DFT results

LDA gives Ge₂ScBiSb₂Te₈ in R3m (remark: doubtful: it includes the strain energy of another functional's geometry) a ΔE_mix vs. R3m GeBiSbTe₄ and R3m GeScSbTe₄ of 6.885 meV per atom.